Computed values

formula	system	theory	ionization potential [eV]
corundum-type indium(III) sulfide (0001) surface	slab thickness = 11.9 Å	r2SCAN meta-GGA	7.11